At the HSE06 level, trigonal Pd₄Hf₄Te₁₅Cl in P3m1 shows an electronic density of states near the Fermi level (within about 0.4 eV) of 0.256 states/eV per atom.